Computed values

With r2SCAN+rVV10, we obtain for monoclinic P21/c ZrO2 (clamped to the polar phase's (001) plane at +2% biaxial strain, in its own lowest orientation) an effective coordination of Zr atoms of 6.7, a mean bond length of zirconium atoms of 2.140 Å, an effective coordination of O atoms of 3.4 and a mean bond length of oxygen atoms of 2.142 Å.
With r2SCAN+rVV10, we obtain for HfO2 in the monoclinic P21/c phase with Zr on 25% of cation sites, the dopants occupying adjacent cation planes in turn, planes perpendicular to the polar-phase b axis (stress-free, Hf24Zr8O64 cell) an effective coordination of Zr atoms of 6.7, a mean bond length of zirconium atoms of 2.139 Å, an effective coordination of Hf atoms of 6.7, a mean bond length of hafnium atoms of 2.127 Å, an effective coordination of O atoms of 3.4 and a mean bond length of oxygen atoms of 2.131 Å.